Computed values

* hydroxylated monoclinic ZrO2(-111), with 2.3 terminal OH, 2.3 bridging OH and 2.3 H2O per nm², recoil ejection of H2O from the surface, kick along the outward normal to the group H2O as a whole, which has 1 O-Zr bond to the surface and whose O lies 0.23 Å below the highest atom, 1.33 nm² cell at 0 K: DFT-r2SCAN length of its O-Zr bond to the surface (before the kick) 2.33 Å, mean O-H bond length within the group (before the kick) 0.99 Å, total Bader charge of the group (before the kick) 0.02 e, Bader charge of the kicked O (before the kick) -1.34 e, mean Bader charge of the Zr bonded to it (before the kick) 2.67 e